{"compound": "AgAl3 (11-20) surface", "space_group": "#187", "system": "slab thickness = 13.0 Å", "method": "PBEsol", "workfunction [eV]": 4.29}
{"compound": "YAlO3 (11-20) surface", "space_group": "#167", "system": "slab thickness = 5.3 Å", "method": "PBEsol", "mean nearest-neighbour (NN) spacing [angstrom]": 1.912, "distance between the top and bottom atomic planes of the slab [angstrom]": 4.458, "min. internuclear distance [angstrom]": 1.806}
{"compound": "Al2InGaTeSe3", "space_group": "#8", "system": "nanosheet, layer number N = 1", "method": "HSE06@PBE", "remark": "doubtful", "E_vac − E_VBM [eV]": 6.18}
{"compound": "Al3As2Sb (11-20) surface", "space_group": "#156", "system": "slab thickness = 4.1 Å", "method": "r2SCAN", "E_vac − E_VBM [eV]": 5.74}
{"compound": "YPd2Sb2 (100) surface", "space_group": "#129", "system": "slab thickness = 8.9 Å", "method": "PBEsol", "DOS within ~0.2 eV of E_F [states/eV per atom]": 0.403}
{"compound": "BaSrHfZrO6", "space_group": "#15", "method": "r2SCAN", "average volume per atom [A^3/atom]": 14.2}
{"compound": "15R-SiC", "system": "Al_Si defect (site 3 of 5), doped with 6.67% aluminum", "method": "RPBE", "theoretical largest eigenvalue gap in the neighborhood of the Fermi level [eV]": 1.925, "theoretical highest occupied to lowest unoccupied eigenvalue gap [eV]": 0.000, "lab value": "undoped SiC (15R, R3m): band gap 2.9 eV (300 K)"}
{"compound": "HfS3", "space_group": "#11", "system": "nanosheet, 3-layer slab", "method": "LDA", "electron affinity χ [eV]": 5.16}
{"compound": "TlSe-type TlInSe2 (101) surface", "system": "slab thickness = 7.8 Å", "method": "PBEsol", "mean nearest-neighbour (NN) spacing [angstrom]": 2.685, "distance between the top and bottom atomic planes of the slab [angstrom]": 6.104, "min. internuclear distance [angstrom]": 2.438}
{"compound": "InGa2As2Sb", "space_group": "Cm", "system": "Ge substituting for Ga, under -1% of biaxial strain in the (001) plane (on the ordered crystal's own axes), 1 in 10", "method": "PBEsol", "lattice constant a [angstrom]": 7.327, "lattice constant b [angstrom]": 12.54, "lattice parameter c [angstrom]": 4.149, "average distance from the dopant site to its 4 nearest neighbors [angstrom]": 2.539, "volume change per atom [%]": 0.427}
{"compound": "W3MoS7Te", "space_group": "Cm", "method": "r2SCAN+D3(BJ)", "heat of formation [eV per atom]": -0.87}
{"compound": "PtSSe", "space_group": "#11", "system": "neutral V_Pt defect, supercell size: 24 atoms, reference: pure elements", "method": "r2SCAN+rVV10", "remark": "doubtful: it includes the strain energy of another functional's geometry", "energy of formation [eV]": 3.00}
{"compound": "In2AlGaTe4", "space_group": "#156", "method": "r2SCAN+D3(BJ)", "average volume per atom [A^3/atom]": 33.3}
{"compound": "In2Al3Sb5 (11-20) surface", "space_group": "#160", "system": "slab thickness = 6.7 Å", "method": "PBEsol", "mean nearest-neighbour (NN) spacing [angstrom]": 2.692, "distance between the top and bottom atomic planes of the slab [angstrom]": 5.201, "min. internuclear distance [angstrom]": 2.645}
{"compound": "Bi2Te3", "space_group": "#166", "system": "nanosheet, layer number N = 1", "method": "HSE06@PBE", "theoretical minimum direct energy gap [eV]": 1.846, "lab value": "bulk Bi2Te3 (R-3m): smallest direct gap 0.18 eV"}
{"compound": "GeSiO4", "space_group": "P21", "system": "(001) surface, 21.4 Å film", "method": "PBEsol+D3(BJ)", "remark": "doubtful: it includes the strain energy of another functional's geometry", "surface energy per unit area [J m-2]": 1.67}
{"compound": "TiAl2 (001) surface", "space_group": "#141", "system": "slab thickness = 6.0 Å", "method": "LDA", "workfunction [eV]": 4.47}
{"compound": "rock-salt LaP", "space_group": "Fm-3m", "system": "(110) surface, 12.7 Å film", "method": "PBE", "remark": "doubtful", "DOS within ~0.2 eV of E_F [states/eV per atom]": 0.171}
{"compound": "rock-salt ZrN", "space_group": "Fm-3m", "system": "neutral Zr vacancy, 32-atom cell, N-rich", "method": "LDA", "remark": "doubtful: it includes the strain energy of another functional's geometry", "energy of formation [eV]": -0.28}
{"compound": "Cu5Zn2 (11-20) surface", "space_group": "#166", "system": "slab thickness = 6.6 Å", "method": "PBE", "DOS within ~0.2 eV of E_F [states/eV per atom]": 0.388}
{"compound": "InAlPAs", "space_group": "#160", "method": "PBEsol", "heat of formation [eV per atom]": -0.31}
{"compound": "CrAu3", "space_group": "Pm-3m", "method": "LDA", "net spin moment [Bohr magnetons per atom]": 1.11}
{"compound": "Sn3S2Se4", "system": "nanosheet", "method": "SCAN", "electron affinity χ [eV]": 5.24}
{"compound": "R8 Si", "space_group": "#148", "method": "HSE03", "theoretical highest occupied to lowest unoccupied eigenvalue gap [eV]": 0.000}
{"compound": "Hf3TeSe2S3", "system": "nanosheet", "method": "MACE-MPA-0 (machine-learned potential)", "heat of formation [eV per atom]": -1.39}
{"compound": "Y2AlGa3N6", "space_group": "#1", "method": "PBEsol", "effective mass of electrons [m₀]": 0.71}
{"compound": "HgZnSe2", "space_group": "#156", "system": "Sb_Se defect (next to 3 Hg and 1 Zn), 1 of 16 replaced", "method": "r2SCAN", "remark": "doubtful: the moment doesn't fit the electron count, so bands are partly filled on this k-mesh", "total magnetization of the cell [Bohr magnetons]": 0.654, "highest spin magnetic moment among all atomic sites [Bohr magnetons]": 0.128}
{"compound": "K3GaP2 (110) surface", "space_group": "#15", "system": "slab thickness = 21.8 Å", "method": "HSE06@PBE", "electron affinity χ [eV]": 2.22}
{"compound": "ZrWN2 (11-20) surface", "space_group": "#187", "system": "slab thickness = 7.3 Å", "method": "PET-OMAD-S (machine-learned potential)", "surface energy per unit area [J m-2]": 1.04}
{"compound": "CsICl2", "space_group": "R-3m", "system": "Te substituting for I, 1 in 8", "method": "PBEsol", "total magnetization of the cell [Bohr magnetons]": 1, "highest spin magnetic moment among all atomic sites [Bohr magnetons]": 0.308}
{"compound": "PtIrSi2", "space_group": "Pmn21", "system": "(100) surface, 7.1 Å film", "method": "PBEsol", "DOS within ~0.4 eV of E_F [states/eV per atom]": 0.439}
{"compound": "Ag (111) surface", "system": "slab thickness = 16.8 Å", "method": "LDA", "remark": "doubtful: the differences between the cells may be largely numerical noise or rounding", "DOS within ~0.2 eV of E_F [states/eV per atom]": 0.285}